DFT results

AlBN2 in R3m, no. 160, under uniaxial strain of +0.5% in the [0001] direction by DFT (LDA) => elastic strain energy 0.407 meV/atom, uniaxial normal stress (compression negative) 3.290 GPa
BN in F-43m, no. 216, under uniaxial strain of +2.4% in the [110] direction by DFT-PBE => volumetric mass density 3.397 g/cc, mean NN distance 1.567 Å, minimum first-shell distance around B 1.567 Å, longest B bond length in the first coordination shell 1.592 Å, average Poisson strain -0.254 % [measured: unstrained BN (cubic (β), F-43m): density = 3480 kg/m³, or 3.48 g/cm³]
BaIrAgIn2 in I4mm, no. 107, under uniaxial strain of -1% in the [110] direction by PET-MAD-S 1.6 (machine-learned potential) => atomic volume 25.0 Å^3/atom
TeMoO6 in P4/mbm, no. 127, under 15 GPa by DFT (LDA) (remark: doubtful) => harmonic average of the effective mass of holes over crystal directions 1.767 m_e